Calculated properties

formula & symmetry & theory & V/N [Å³/atom] \\
\hline
TlAgSnFCl$_{5}$ & Imm2 & PBEsol & 28.4 \\